Calculated properties

rev-vdW-DF2 gives AlH3(N(CH3)3) adsorbed on Al/Ru-terminated RuAl(110) a minimum bond length from adsorbed-species aluminum to surface ruthenium of 2.54 Å, a shortest aluminum-aluminum bond from adsorbate to surface of 2.88 Å, a minimum bond length from adsorbed-species hydrogen to surface ruthenium of 1.68 Å, an intra-adsorbate Al–N bond length of 2.11 Å, a maximum C-N bond length within the adsorbate of 1.49 Å and a maximum Al-H bond length within the adsorbate of 1.94 Å.